Calculated properties

RuRh3Zn2 in P4/mmm
functional: r²SCAN
Ru-4d N(E_F) per eV per Ru atom: 1.00
Rh-4d N(E_F) per eV per Rh atom: 0.71
Zn-3d N(E_F) per eV per Zn atom: 0.017

HfV2Ni4As4 in Pm
functional: r²SCAN
Hf-5d N(E_F) per eV per Hf atom: 0.42
V-3d N(E_F) per eV per V atom: 0.73
Ni-3d N(E_F) per eV per Ni atom: 0.29
As-4s N(E_F) per eV per As atom: 0.013
As-4p N(E_F) per eV per As atom: 0.14